{"formula": "dissociation of adsorbed CH3OH into CH2OH* and H* on Si-terminated TaSi2(10-12)", "xc": "optB88-vdW//rev-vdW-DF2", "remark": "not checked against measurements", "Δ_rE for separately adsorbed species [eV]": -0.29}
{"formula": "α-quartz SiO2", "case": "Fe_i, charge +1, spin 3/2, about C2 symmetry, nucleus: Si with 4 O at 1.59 to 1.65 Å, 2.73 Å from the atom with the most spin", "xc": "PBEsol on HSE06 geometries", "atomic spin population (Voronoi partitioning) [electrons]": -0.001}
{"formula": "single H2O inserted as an intact molecule or an OH pair into a low-density (5.53 g/cm³) a-InGaZnO4 model", "case": "at a site beside a void where it rests at charge 0 as two hydroxyls, with O bonded to In at 2.14 Å, In at 2.21 Å, In at 2.26 Å, and O bonded to In at 2.14 Å, In at 2.20 Å, Fermi level at the conduction band minimum, against water vapour", "xc": "HISS", "remark": "a learned potential made the glass; not checked against measurements, and a related check on crystals missed; without dispersion; one site in one model", "ΔE_f (charge 0) [eV]": -1.43}
{"formula": "HfO2", "sg": "Pca2_1", "case": "O_i, charge +1, spin 1/2, about C1 symmetry, nucleus: Hf with 8 O at 2.04 to 2.30 Å, 2.19 Å from the atom with the most spin", "xc": "r²SCAN on HSE06 geometries", "remark": "this charge is never the stable one; the electron may be partly the host's own; the isotropic part lacks core polarization", "isotropic hyperfine coupling constant of ¹⁷⁷Hf [MHz]": -9.41, "¹⁷⁷Hf anisotropic hyperfine parameter b (A∥ = a + 2b) [MHz]": -0.36}
{"formula": "nucleophilic cleavage of the Ge–H bond in GeH(GeH3)2–H (a cluster model for Ge) by the F⁻ anion in aqueous media", "case": "explicit solvation by 6 extra waters, 1 molar etchant, direct channel, not via an adduct", "xc": "ωB97M-V/SMD//B3LYP-D4", "remark": "this method missed its lab check", "free energy of the pre-reaction complex with respect to the isolated reactants at 25 °C [kJ/mol]": 20.3, "free energy change at 25 °C from the separate reactants to the transition state for Ge-F bond making, Ge-H bond breaking and H transfer [kJ/mol]": 159.7, "relative free energy of the product complex (PC) at 25 °C, with the sum of the isolated reactants set to zero [kJ/mol]": 43.6}
{"formula": "Co/Si-terminated CoSi(100) with adsorbed SiH3Cl", "xc": "RPBE//rev-vdW-DF2", "remark": "the same calculation in rev-vdW-DF2 missed its lab check", "E_ad (negative = bound) [eV]": -0.74, "formation energy (gas-phase references: SiH4, HCl, H2) [eV]": -1.42}
{"formula": "Cu", "sg": "Fm-3m", "case": "brittle cleavage along a (111) sheet of Re solutes occupying Cu lattice sites, 4.52 Re atoms/nm² (1 per 4 primitive surface cells), charge-neutral supercell, cleaved between atomic layers 2.06 Å apart", "xc": "r²SCAN", "normal traction T_n at rigid opening δ = 0.25 Å [GPa]": 21.6, "normal traction T_n at rigid opening δ = 0.45 Å [GPa]": 25.1, "normal traction T_n at rigid opening δ = 0.65 Å [GPa]": 23.9, "normal traction T_n at rigid opening δ = 0.9 Å [GPa]": 19.7, "normal traction T_n at rigid opening δ = 1.4 Å [GPa]": 11.3, "normal traction T_n at rigid opening δ = 2.2 Å [GPa]": 4.05}
{"formula": "Ni2Si", "sg": "Pnma", "xc": "r²SCAN", "mean net atomic charge of Ni from Bader (QTAIM) analysis [e]": -0.29, "mean net atomic charge of Si from Bader (QTAIM) analysis [e]": 0.57}
{"formula": "hydrogen interstitial (H_i) in the vicinity of the Al2O3–4H-SiC(0001) interface", "case": "5.2 Å into the 4H-SiC from interface 1, the Si face, (0001), of 4H-SiC against Al2O3, bonded to 1 C + 1 Si at charge +1, bonded to 4 Si at charge -1", "xc": "r²SCAN", "remark": "one site in one model; the same calculation in HSE06 missed its lab check", "position of the +1/-1 charge transition level relative to the valence-band maximum of 4H-SiC [eV]": 1.38}
{"formula": "pseudomorphic Co on Pt(110)", "xc": "rev-vdW-DF2", "remark": "the same calculation in r2SCAN+rVV10 missed its lab check on wetting; a layer relaxed to another structure in this method", "formation energy per atom of monolayer 2 relative to the unstrained bulk metal [eV]": 0.72}
{"formula": "unimolecular decomposition of MoCl(CO)4(g) to Mo(CO)4(g) and Cl(g)", "xc": "PBE0-D3(BJ)//ωB97X-D3(BJ)", "remark": "not checked against measurements", "bond dissociation energy D_0 [eV]": 3.06}
{"formula": "isolated system of one neutral rubidium atom and one neutral niobium atom", "case": "lowest unrestricted SCF solution located", "xc": "scalar-relativistic PBE0", "remark": "unlike r2SCAN's", "N_α − N_β at R = 0.3 Å": 0.00}
{"formula": "amorphous In2O3", "case": "O atom (bonded to 3 In at 2.08 to 2.21 Å), defect-free, quenched sample 2", "xc": "HSE06 on r²SCAN geometries", "remark": "such values missed their lab check; a learned potential made the glass", "¹⁷O quadrupole coupling constant (C_Q) [MHz]": 6.00}
{"formula": "SiMe3(NMe2) adsorbed on W(110), with half a layer of O in threefold hollows (2×1)", "case": "molecular adsorption, coverage 0.88 nm⁻²", "xc": "rev-vdW-DF2", "remark": "not checked against measurements", "energy of adsorption, negative when adsorption is favorable [eV]": -0.72}
{"formula": "isolated system of one neutral sulfur atom and one neutral ruthenium atom", "case": "lowest-energy state found, classical scattering from the repulsive branch, as a function of c.m. collision energy", "xc": "scalar-relativistic PBE0", "remark": "not checked against measurements", "diffusion cross section at 100 eV [Å²]": 3.64, "diffusion cross section at 300 eV [Å²]": 2.32, "diffusion cross section at 1000 eV [Å²]": 1.20, "diffusion cross section at 3000 eV [Å²]": 0.581}
{"formula": "Tm-doped monoclinic HfO2 (P21/c) with Tm on 12.5% of cation sites and charge-compensating vacancies on 3.12% of O sites", "case": "σ = 0, single SQS configuration, Hf28Tm4O62", "xc": "r²SCAN+rVV10", "volumetric mass density [g/cm3]": 9.927, "effective polar phonon frequency [cm-1]": 336}
{"formula": "a-InGaZnO (In:Ga:Zn = 3:1:2)", "case": "In atom (neighbours O at 2.04, 2.07, 2.07, 2.19 and 2.39 Å; nearest metal Ga at 2.89 Å; 4.41 Å from the defect) at an O vacancy holding two H (charge +1; as two H on metals; the missing O was bonded to 2 In, 1 Ga and 1 Zn; nearest metals In at 2.1 Å, In at 2.1 Å, Ga at 2.3 Å, Zn at 2.8 Å and Ga at 3.3 Å)", "xc": "r²SCAN", "remark": "a learned potential made the glass; this form is never the stable one in HSE06", "local s spin magnetization inside the PAW sphere [electrons]": 0.002, "p component of the local spin magnetization in the PAW sphere [electrons]": 0.004, "net spin of d character in the atom's projector augmented-wave sphere [electrons]": 0.001}
{"formula": "zircon-type ZrSiO4", "case": "Sb_Zr", "xc": "r²SCAN with HSE06 band edges", "remark": "the host's gap may be too narrow; this method missed its lab check", "ε(1+/1-) − E_v [eV]": 3.19, "E_c − ε(1+/1-) [eV]": 3.25}
{"formula": "a-InGaZnO (In:Ga:Zn = 2:2:1)", "case": "Ga atom (neighbours O at 1.82, 1.83, 1.88 and 1.92 Å; nearest metal Ga at 3.08 Å; 2.44 Å from the defect) at interstitial H (charge 0; as H on metal; nearest metals In at 2.3 Å, Ga at 2.3 Å, In at 2.4 Å, Ga at 2.4 Å and Ga at 2.9 Å)", "xc": "LAK on r²SCAN geometries", "remark": "a learned potential made the glass; this form is never the stable one in HSE06", "local s spin magnetization inside the PAW sphere [electrons]": -0.003, "p component of the local spin magnetization in the PAW sphere [electrons]": -0.005, "net spin of d character in the atom's projector augmented-wave sphere [electrons]": -0.001}
{"formula": "bare Ru(0001)", "case": "RuO4 adsorbed on a full inhibitor layer of iodoethane (bound by EtI → C2H4* + I* + ½ H2; 2.5 per nm²), 1.57 nm² cell", "xc": "r²SCAN+rVV10", "remark": "not checked against measurements; the inhibitors move aside, over an unknown barrier", "molecular E_ads, negative for exothermic adsorption [eV]": -3.36}
{"formula": "Sr-doped tetragonal (P42/nmc) ZrO2 with Sr on 3.12% of cation sites and compensating vacancies on 1.56% of O sites", "case": "in-plane cell vectors of the polar phase's (111) plane scaled by 0% biaxial strain, own orientation of lowest energy, one special quasi-random Zr31SrO63 cell", "xc": "HSE06 on r²SCAN+rVV10 geometries", "remark": "not checked against measurements", "computed band gap E_g (counting any defect levels) [eV]": 5.55}
{"formula": "4H-SiC", "case": "V_Si, 4H polytype, charge -2, spin 1, on the quasi-cubic site of Si, about Cs symmetry, nucleus: Si with 4 C at 1.83 to 1.90 Å, 1.83 Å from the atom with the most spin", "xc": "PBEsol on HSE06 geometries", "remark": "not fully relaxed; the isotropic part lacks core polarization", "isotropic hyperfine constant a(²⁹Si) [MHz]": 10.9, "A_dip(²⁹Si) (A∥ = A_iso + 2A_dip) [MHz]": 0.25}
{"formula": "NH3 overlayer on Mo(321)", "case": "slab cell with a surface area of 1.11 nm²", "xc": "rev-vdW-DF2", "remark": "a forced packing, past saturation", "eΦ at an adsorbate coverage of 10.8 per nm² [eV]": 2.56, "average Bader charge per adsorbate at a coverage of 10.8 nm⁻² [e]": -0.13}
{"formula": "Si-site vacancy near SiO2 on Si(001), model #3", "case": "4.8 Å into the Si from interface 2, at a site bonded to 4 Si", "xc": "HSE06", "remark": "one site in one model; the defect moves or rebonds away from this site; the carrier is trapped on other atoms nearby", "total spin magnetic moment (q = -2) [μB]": 0.00, "closest Si–Si distance across the vacancy at charge -2 [Å]": 2.40}
{"formula": "Si(111), with one H on each top Si atom", "case": "etch step (*Si)GeH(OH)2 → *Si(OH) + GeH(OH)(g) (GeH(OH) leaving), 1.15 nm² cell", "xc": "HSE06-D3(BJ)//r²SCAN+rVV10", "remark": "its k-points omit Γ, so the gap may be too wide", "computed E_gap (thin slab, incl. surface states, before reaction) [eV]": 1.85, "highest occupied level of the slab relative to the vacuum level before reaction [eV]": -5.38, "LUMO level of the slab before the etch step (E_vac = 0) [eV]": -3.52, "computed band gap of the thin slab at the transition state, including surface states [eV]": 1.83, "computed gap between the highest occupied and lowest unoccupied levels of the thin slab, surface states included, after the step and loss of any gaseous product [eV]": 1.84, "vacuum-referenced energy of the slab's highest occupied state after reaction and desorption of any volatile product [eV]": -5.23}
{"formula": "HfSiO4", "sg": "I41/amd", "case": "vacancy of O, charge -1, spin 1/2, about Cs symmetry, nucleus: Si with 3 O at 1.69 Å, 2.91 Å from the atom with the most spin", "xc": "HSE06", "remark": "this charge is never the stable one; the isotropic part lacks core polarization", "smallest-magnitude principal value of the ²⁹Si hyperfine tensor [MHz]": 0.74, "²⁹Si principal hyperfine coupling constant (intermediate in magnitude) [MHz]": 8.12, "²⁹Si HF tensor principal value A_ii (largest in magnitude) [MHz]": -18.3}
{"formula": "a-InGaZnO (In:Ga:Zn = 5:1:6)", "case": "In atom (bonded to 6 O; 3.66 Å from the defect) at an O vacancy holding one H (charge +1; as H on metal; the missing O was bonded to 4 In; nearest metals In at 1.9 Å, In at 2.3 Å, In at 2.3 Å, In at 2.4 Å and In at 3.8 Å)", "xc": "HSE06 on r²SCAN geometries", "remark": "such values missed their lab check, which had only other elements; a learned potential made the glass; the sign means little, as η is near 1", "¹¹⁵In C_Q [MHz]": 252}
{"formula": "anatase TiO2 with 4 Ga for Ti and 4 Sb for Ti in 8 formula units", "case": "lowest arrangement found, stress-free, space group P2/c, the ideal anatase cell's axes a ≤ b", "xc": "r²SCAN+rVV10", "remark": "not checked against measurements", "length of lattice vector a [Å]": 3.881, "cell length b [Å]": 3.881, "c-axis length [Å]": 9.567, "V per formula unit [Å3]": 36.02, "maximum angular distortion of the unit cell from 90° [deg]": 0.1}
{"formula": "SrAg2Si2", "sg": "I4/mmm", "case": "geometry optimized at the r²SCAN level", "xc": "LAK", "ρ₀λ product along a (constant mean free path approximation) [×10⁻¹⁶ Ω m²]": 17.5, "ρλ along the c axis at constant λ [×10⁻¹⁶ Ω m²]": 12.6, "resistivity times electron mean free path (same λ for all states, from the directional mean of the conductivity) [×10⁻¹⁶ Ω m²]": 15.5}
{"formula": "gaseous GaFBr2⁺", "case": "doublet, cation of: dibromofluorogallium", "xc": "ωB97X-D3(BJ)", "Ga–F interatomic distance [Å]": 1.693, "r(Ga-Br) (center to ligand) [Å]": 2.285, "∠Br–Ga–Br [deg]": 82, "θ(Br–Ga–F) [deg]": 139}
{"formula": "a free-standing (101) film of 6 cation layers cut from rutile (P42/mnm) TiO2", "case": "2×1 cell, with 1 H2O taken up on each face per 50 Å² cell", "xc": "one-shot HSE06 on r²SCAN+rVV10 orbitals and geometries", "remark": "this method missed its lab check; sensitive to the arrangement of H; the k-mesh can miss a band edge", "ionization energy (IE) from the bulk VBM to the mean vacuum level of the two faces [eV]": 7.12}
{"formula": "amorphous In-Ga-O with In:Ga = 1:1", "case": "Ga atom (bonded to 5 O; 3.61 Å from the defect) at interstitial H (charge -1; as H on metal; nearest metals Ga at 1.6 Å, Ga at 2.0 Å, Ga at 2.8 Å, In at 3.2 Å and In at 3.2 Å)", "xc": "r²SCAN", "remark": "not checked against measurements; a learned potential made the glass; usually not the lowest form at this charge; without the cell's charged background, about 0.2 eV higher per unit of positive charge; with the core hole its sign may differ", "initial-state contribution to the Ga 1s binding energy shift from the average over Ga atoms in the defect-free film [eV]": -0.21, "initial-state Ga 1s core-level binding energy shift relative to the same atom in the defect-free structure [eV]": -0.11}